Relaxed structures from a DFT study of Au on Si's site next to Te on Si's site in Si (Fd-3m)

They can include metastable forms, forms that only their symmetry keeps from distorting, and reference structures, such as a clean host or a free molecule. Many lattices were held, and may come from another functional. Learned potentials proposed many of the starting structures, and made any amorphous part.

A supercell with the defect (1 Au, 214 Si and 1 Te atoms, charge -1), relaxed in r2SCAN:
216
Lattice="16.3327 0 0 0 0 16.3327 0 -16.3327 0" pbc="T T T"
Si 0.684 -15.652 0.689
Si 6.126 -15.651 0.684
Si 11.568 -15.654 0.684
Si 3.406 -12.928 0.684
Si 8.846 -12.931 0.681
Si 14.292 -12.93 0.684
Si 0.685 -10.208 0.679
Si 6.124 -10.208 0.682
Si 11.569 -10.208 0.68
Si 3.404 -7.485 0.684
Si 8.846 -7.486 0.681
Si 14.29 -7.489 0.681
Si 0.681 -4.765 0.685
Si 6.123 -4.766 0.684
Si 11.567 -4.769 0.681
Si 3.403 -2.043 0.686
Si 8.845 -2.044 0.682
Si 14.29 -2.046 0.688
Si 4.763 -14.293 2.044
Si 10.208 -14.291 2.043
Si 15.653 -14.289 2.045
Si 2.043 -11.558 2.033
Si 7.485 -11.57 2.043
Si 12.93 -11.569 2.041
Si 15.654 -8.858 2.029
Si 4.765 -8.845 2.043
Si 10.208 -8.847 2.042
Si 2.046 -6.124 2.045
Si 7.484 -6.126 2.043
Si 12.931 -6.126 2.04
Si 4.764 -3.406 2.046
Si 10.197 -3.406 2.032
Si 15.655 -3.405 2.049
Si 7.494 -0.682 2.033
Si 12.93 -0.68 2.045
Si 2.043 -0.683 2.05
Si 3.406 -15.652 3.408
Si 8.843 -15.651 3.401
Si 14.302 -15.663 3.41
Si 0.688 -12.912 3.383
Si 6.123 -12.931 3.404
Si 11.57 -12.932 3.402
Si 3.404 -10.206 3.404
Si 8.846 -10.208 3.403
Si 14.289 -10.207 3.4
Si 0.679 -7.506 3.383
Si 6.121 -7.483 3.407
Si 11.569 -7.486 3.403
Si 3.393 -4.755 3.415
Si 8.843 -4.766 3.404
Si 14.288 -4.77 3.403
Si 0.683 -2.046 3.414
Si 6.141 -2.04 3.386
Si 11.548 -2.046 3.382
Si 2.035 -14.266 4.739
Si 15.663 -6.15 4.736
Si 12.902 -3.398 4.734
Si 4.784 -0.693 4.743
Si 7.483 -14.293 4.764
Si 12.934 -14.295 4.759
Si 4.763 -11.568 4.764
Si 10.209 -11.57 4.762
Si 15.658 -11.563 4.755
Si 2.046 -8.842 4.763
Si 7.484 -8.845 4.763
Si 12.932 -8.846 4.763
Si 4.76 -6.12 4.768
Si 10.206 -6.126 4.763
Si 2.037 -3.4 4.788
Si 7.482 -3.406 4.763
Si 10.2 -0.685 4.756
Si 15.657 -0.687 4.781
Si 6.119 -15.652 6.121
Si 11.56 -15.651 6.116
Si 0.725 -15.647 6.1
Si 3.406 -12.934 6.121
Si 8.843 -12.928 6.121
Si 14.29 -12.922 6.116
Si 0.681 -10.203 6.124
Si 6.123 -10.206 6.123
Si 11.566 -10.206 6.12
Si 3.393 -7.473 6.135
Si 8.844 -7.485 6.123
Si 14.289 -7.483 6.119
Si 0.643 -4.784 6.104
Si 6.113 -4.755 6.134
Si 11.57 -4.769 6.119
Si 14.28 -2.089 6.094
Si 3.417 -2.011 6.111
Si 8.841 -2.043 6.125
Si 15.686 -14.278 7.449
Si 15.606 -3.45 7.428
Si 12.918 -0.712 7.449
Si 2.091 -0.635 7.437
Si 4.788 -14.266 7.492
Si 10.201 -14.291 7.482
Si 2.049 -11.565 7.479
Si 7.494 -11.558 7.484
Si 12.931 -11.561 7.482
Si 10.198 -8.855 7.483
Si 4.764 -8.842 7.481
Si 15.656 -8.837 7.483
Si 2.039 -6.097 7.489
Si 7.482 -6.125 7.482
Si 12.906 -6.148 7.49
Si 4.74 -3.4 7.49
Si 10.206 -3.408 7.479
Si 7.477 -0.683 7.485
Au 0.897 -2.259 8.629
Si 8.838 -15.652 8.843
Si 3.428 -15.647 8.803
Si 14.163 -15.521 8.751
Si 0.681 -12.92 8.846
Si 6.144 -12.912 8.84
Si 11.543 -12.904 8.838
Si 3.404 -10.203 8.846
Si 8.848 -10.208 8.842
Si 14.292 -10.199 8.842
Si 0.685 -7.474 8.842
Si 6.144 -7.506 8.848
Si 11.552 -7.504 8.838
Si 8.843 -4.765 8.846
Si 14.29 -4.785 8.797
Si 6.113 -2.046 8.845
Si 11.56 -2.041 8.847
Si 3.423 -4.783 8.884
Si 2.078 -14.278 10.174
Si 7.482 -14.289 10.207
Si 12.883 -14.243 10.223
Si 4.773 -11.562 10.202
Si 10.198 -11.557 10.21
Si 15.656 -11.555 10.204
Si 7.498 -8.857 10.206
Si 2.045 -8.837 10.204
Si 12.931 -8.84 10.206
Si 4.791 -6.15 10.197
Si 10.203 -6.132 10.201
Si 15.662 -6.103 10.198
Si 7.479 -3.405 10.205
Si 12.921 -3.437 10.173
Si 4.747 -0.687 10.203
Si 10.196 -0.683 10.205
Te 15.666 -0.696 10.193
Si 2.098 -3.449 10.253
Si 6.117 -15.662 11.558
Si 11.551 -15.654 11.568
Si 3.411 -12.922 11.57
Si 8.844 -12.93 11.568
Si 14.293 -12.912 11.567
Si 0.685 -10.199 11.569
Si 6.127 -10.207 11.571
Si 11.571 -10.203 11.566
Si 3.408 -7.482 11.571
Si 8.847 -7.489 11.57
Si 14.304 -7.475 11.556
Si 0.73 -4.785 11.57
Si 6.124 -4.77 11.572
Si 11.562 -4.772 11.568
Si 3.433 -2.089 11.58
Si 8.839 -2.046 11.57
Si 0.776 -15.522 11.697
Si 14.159 -2.137 11.701
Si 4.768 -14.294 12.926
Si 10.202 -14.286 12.934
Si 2.045 -11.561 12.929
Si 7.486 -11.569 12.93
Si 12.927 -11.562 12.933
Si 4.765 -8.846 12.928
Si 10.21 -8.846 12.929
Si 15.654 -8.84 12.929
Si 7.487 -6.126 12.929
Si 12.936 -6.128 12.924
Si 10.203 -3.406 12.929
Si 15.687 -3.437 12.939
Si 2.078 -0.712 12.941
Si 7.482 -0.68 12.931
Si 15.637 -14.243 12.977
Si 2.037 -6.147 12.954
Si 4.793 -3.398 12.958
Si 12.881 -0.665 12.979
Si 3.411 -15.651 14.3
Si 8.843 -15.653 14.292
Si 14.292 -15.654 14.309
Si 0.69 -12.904 14.317
Si 6.125 -12.931 14.29
Si 11.569 -12.929 14.291
Si 3.407 -10.206 14.294
Si 8.847 -10.208 14.291
Si 14.294 -10.203 14.289
Si 0.689 -7.504 14.308
Si 6.124 -7.486 14.291
Si 11.571 -7.486 14.289
Si 3.408 -4.769 14.29
Si 8.846 -4.769 14.293
Si 14.292 -4.772 14.297
Si 11.541 -2.05 14.319
Si 0.68 -2.041 14.3
Si 6.145 -2.046 14.312
Si 12.931 -8.846 15.65
Si 2.045 -14.291 15.659
Si 7.485 -14.291 15.652
Si 12.926 -14.286 15.658
Si 4.766 -11.57 15.651
Si 10.207 -11.568 15.653
Si 15.65 -11.557 15.662
Si 2.044 -8.855 15.662
Si 7.486 -8.847 15.652
Si 4.765 -6.126 15.654
Si 10.21 -6.127 15.65
Si 15.659 -6.132 15.656
Si 2.048 -3.408 15.654
Si 7.495 -3.406 15.663
Si 12.931 -3.406 15.657
Si 4.771 -0.685 15.66
Si 10.195 -0.679 15.665
Si 15.655 -0.683 15.664
